First-principles data

## amorphous InGaZnO4 with a low mass density of 5.53 g cm⁻³, O atom (bonded to 2 In and 1 Ga; to 2 In, 1 Ga and 1 Zn without the defect; 3.00 Å from the defect) at interstitial H (charge +1; as a hydroxyl; nearest metals In at 2.6 Å, In at 2.7 Å, Zn at 2.8 Å, Zn at 3.0 Å and In at 3.1 Å)
LAK on r2SCAN geometries results
remark: such values missed their lab check; a learned potential made the glass
NQCC C_Q for ¹⁷O: 5.83 MHz